DFT results

* Cu2PtRuO5 in Cmmm, No. 65: r²SCAN atomic volume 11.5 A^3/atom